Calculated properties

Formula  Space group  System  Method  Result  experimental value
WMg6  Fm-3m  -  DFT (PBEsol)  Poisson's ratio (Hill) 0.291; polycrystalline longitudinal sound velocity 5.048 km s⁻¹; transverse acoustic velocity vT in polycrystalline form 2.741 km s⁻¹; θD from the mean sound velocity 327.1 K  -
ditellurium iodide  C2/m  sheared by +6.75% between the [001] and [010] axes  DFT (LDA)  computed electronic band gap 0.26 eV  unstrained Te2I (phase not stated): band gap = 0.69 eV (single crystal, thermal gap from conductivity, electrical conductivity vs temperature)
Li3NiO2  P42/mnm  -  DFT (r2SCAN)  maximum local spin moment 0.870 μB  -
Nb2GaSn3  Fdd2  -  DFT (PBEsol)  cell volume per atom 21.2 Å3/atom  -